transition-state theory on rev-vdW-DF2//r2SCAN+rVV10 predicts that the reaction O-H* + MoCl5 → O-MoCl4* + HCl at a full inhibitor layer of 1,3-dimethylimidazol-2-ylidene (bound by IMe + H* → C5H9N2*; 0.7 per nm²) on amorphous SiO2 with 4.1 OH per nm² (1.45 nm² cell, gas at 10 Pa) (remark: not checked against measurements; one patch of a glass that a learned potential made; the slab has a lower form; with estimated vibrations) has a common logarithm of the net per-site reaction rate in s⁻¹ at 250 °C, competition from other reactions ignored of -3.8, a common logarithm of the net per-site reaction rate in s⁻¹ at 400 °C, competition from other reactions ignored of -0.2 and a common logarithm of the net per-site reaction rate in s⁻¹ at 550 °C, competition from other reactions ignored of 0.3. transition-state theory on r2SCAN+rVV10 gives the reaction [C6H6N]* + GaMe3 → Me* + [C6H6N]GaMe2 (GaMe3 = trimethylgallium) at a full inhibitor layer of aniline (bound by aniline + OH* → C6H6N* + H2O; 4.5 per nm²) on non-crystalline Al₂O₃ with 7.2 surface OH groups per square nanometer (1.11 nm² surface unit cell, gas-phase pressure of 10 Pa) (remark: not checked against measurements; from a constrained structure, not a true saddle; one patch of a glass that a learned potential made; the slab has a lower form; with estimated vibrations) a common logarithm of the net per-site reaction rate in s⁻¹ at 150 °C, competition from other reactions ignored of -28.5, a common logarithm of the net per-site reaction rate in s⁻¹ at 250 °C, competition from other reactions ignored of -23.7 and a common logarithm of the net per-site reaction rate in s⁻¹ at 350 °C, competition from other reactions ignored of -20.5. transition-state theory on optB88-vdW//r2SCAN+rVV10 predicts that the reaction Mo(CO)6 → Mo(CO)5* + CO* at a full inhibitor layer of (dimethylamino)trimethylsilane (bound by SiMe3(NMe2) → SiC5H14N* + ½ H2; 2.0 per nm²) on pristine W(110) (1.48 nm² surface unit cell, gas-phase pressure of 10 Pa) (remark: not checked against measurements; from a constrained structure, not a true saddle; the inhibitors move aside, over an unknown barrier; the rate leaves out the wait in a deeper state, so may be far too fast; the top may be a constrained point on the way into the layer; with estimated vibrations) has a common logarithm of the net per-site reaction rate in s⁻¹ at 150 °C, competition from other reactions ignored of 2.0, a common logarithm of the net per-site reaction rate in s⁻¹ at 250 °C, competition from other reactions ignored of 1.2 and a common logarithm of the net per-site reaction rate in s⁻¹ at 350 °C, competition from other reactions ignored of 0.7. transition-state theory on rev-vdW-DF2//r2SCAN+rVV10 predicts that the reaction Hf(NMe2)4 → C8H23HfN4* + H* (by C-H scission; Hf(NMe2)4 = tetrakis(dimethylamido)hafnium) at a full inhibitor layer of 3-hexyne (bound by hexyne → C6H9* + ½ H2; 2.7 per nm²) on pristine Cu(111) (1.48 nm² surface unit cell, gas-phase pressure of 10 Pa) (remark: not checked against measurements; a product has no bond to the surface, and might desorb; an unconfirmed saddle; assumes that the H is carried off; the inhibitors move aside, over an unknown barrier; with estimated vibrations) has a common logarithm of the net per-site reaction rate in s⁻¹ at 150 °C, competition from other reactions ignored of -17.7, a common logarithm of the net per-site reaction rate in s⁻¹ at 250 °C, competition from other reactions ignored of -15.4 and a common logarithm of the net per-site reaction rate in s⁻¹ at 350 °C, competition from other reactions ignored of -13.8. transition-state theory on rev-vdW-DF2//r2SCAN+rVV10 predicts that the reaction [C4H10O3P]H* + Hf(OtBu)4 → [C4H10O3P]Hf(OtBu)3* + tBuOH (Hf(OtBu)4 = tetrakis(tert-butoxo)hafnium) at a full inhibitor layer of butylphosphonic acid (bound by BuPO3H2 → PC4H10O3* + ½ H2; 5.7 per nm²) on pristine Ru(0001) (1.57 nm² surface unit cell, gas-phase pressure of 10 Pa) (remark: not checked against measurements; from a constrained structure, not a true saddle; its electronic state is in doubt; the final products' energy is unknown; the reference layer relaxed to a lower form; with estimated vibrations) has a common logarithm of the net per-site reaction rate in s⁻¹ at 150 °C, competition from other reactions ignored of -59.9, a common logarithm of the net per-site reaction rate in s⁻¹ at 250 °C, competition from other reactions ignored of -49.4 and a common logarithm of the net per-site reaction rate in s⁻¹ at 350 °C, competition from other reactions ignored of -42.3. transition-state theory on r2SCAN+rVV10 gives the reaction N-H* + PH2(tBu) → N-PH(tBu)* + H2 (PH2(tBu) = (tert-butyl)phosphine) on amorphous Si3N4 with 4.3 NH2 and 4.3 NH per nm² (1.16 nm² cell, gas at 10 Pa) (remark: this method missed its lab check on sticking probabilities; its edge-sharing tetrahedra may be unusually reactive; one patch of a glass that a learned potential made; the slab has a lower form; with estimated vibrations) a common logarithm of the net per-site reaction rate in s⁻¹ at 150 °C, competition from other reactions ignored of -22.5, a common logarithm of the net per-site reaction rate in s⁻¹ at 250 °C, competition from other reactions ignored of -18.5, a common logarithm of the net per-site reaction rate in s⁻¹ at 350 °C, competition from other reactions ignored of -15.7 and a common logarithm of the net per-site reaction rate in s⁻¹ at 450 °C, competition from other reactions ignored of -13.7. transition-state theory on HSE06-D3(BJ)//r2SCAN+rVV10 predicts that the reaction O-H* + Ru(tmm)(CO)3 → O-Ru(CO)3(tmm·H)* (Ru(tmm)(CO)3 = tricarbonyl(trimethylenemethane)ruthenium) at a full inhibitor layer of butanethiol (bound by BuSH + OH* → C4H9S* + H2O; 3.0 per nm²), less one molecule per cell, on hydroxylated m-ZrO₂(1̄11) slab carrying 4.5 bridging OH per nm² (1.33 nm² surface unit cell, gas-phase pressure of 10 Pa) (remark: not checked against measurements; an unconfirmed saddle; other bonds change too; the product can fall back, so it assumes a further step that takes 1 s; with estimated vibrations) has a common logarithm of the net per-site reaction rate in s⁻¹ at 150 °C, competition from other reactions ignored of -11.1, a common logarithm of the net per-site reaction rate in s⁻¹ at 250 °C, competition from other reactions ignored of -11.6 and a common logarithm of the net per-site reaction rate in s⁻¹ at 350 °C, competition from other reactions ignored of -11.9. transition-state theory on rev-vdW-DF2//r2SCAN+rVV10 predicts that the reaction [C4H9S]* + Mo(NtBu)2(NMe2)2 → NMe2* + [C4H9S]Mo(NtBu)2(NMe2) (Mo(NtBu)2(NMe2)2 = bis(tert-butylimido)bis(dimethylamido)molybdenum) at a full inhibitor layer of butanethiol (bound by BuSH → C4H9S* + ½ H2; 5.9 per nm²) on pristine Mo(110) (1.54 nm² surface unit cell, gas-phase pressure of 10 Pa) (remark: not checked against measurements; a surface atom is drawn up, over an unknown barrier; an inhibitor lifts off the surface, over an unknown barrier; from a constrained structure, not a true saddle; the final products' energy is unknown; with estimated vibrations) has a common logarithm of the net per-site reaction rate in s⁻¹ at 150 °C, competition from other reactions ignored of -100.3, a common logarithm of the net per-site reaction rate in s⁻¹ at 250 °C, competition from other reactions ignored of -82.3 and a common logarithm of the net per-site reaction rate in s⁻¹ at 350 °C, competition from other reactions ignored of -70.1. transition-state theory on HSE06-D3(BJ)//r2SCAN+rVV10 predicts that the reaction O-H* + HfCl4 → O-HfCl3* + HCl at a full inhibitor layer of 3-hexyne (bound by hexyne + H* → C6H11*; 2.5 per nm²), less one molecule per cell, on non-crystalline HfO₂ with 6.7 surface OH groups per square nanometer (1.19 nm² surface unit cell, gas-phase pressure of 10 Pa) (remark: not checked against measurements; one patch of a glass that a learned potential made; with estimated vibrations) has a common logarithm of the net per-site reaction rate in s⁻¹ at 150 °C, competition from other reactions ignored of 4.2, a common logarithm of the net per-site reaction rate in s⁻¹ at 250 °C, competition from other reactions ignored of 4.1 and a common logarithm of the net per-site reaction rate in s⁻¹ at 350 °C, competition from other reactions ignored of 4.1. transition-state theory on rev-vdW-DF2//r2SCAN+rVV10 predicts that the reaction OctPO3H2 → C8H18O3P* + H* (by O-H scission, with the H going to the surface's N; OctPO3H2 = octylphosphonic acid) on clean TiN (100) facet (1.78 nm² surface unit cell, gas-phase pressure of 10 Pa) (remark: this method missed its lab check on sticking probabilities; crowded by its periodic images; no saddle was found; the adsorbed molecule has all but reacted; the product can fall back, so it assumes a further step that takes 1 s) has a common logarithm of the net per-site reaction rate in s⁻¹ at 150 °C, competition from other reactions ignored of 4.3, a common logarithm of the net per-site reaction rate in s⁻¹ at 250 °C, competition from other reactions ignored of 4.2, a common logarithm of the net per-site reaction rate in s⁻¹ at 350 °C, competition from other reactions ignored of 3.0 and a common logarithm of the net per-site reaction rate in s⁻¹ at 450 °C, competition from other reactions ignored of 0.3.